Na4LiI5 (R-3m) / BLYP / computed energy band gap: 4.01 eV
C4H5N3O2 (P1), at 6 GPa / MN12-SX / computed energy band gap: 3.00 eV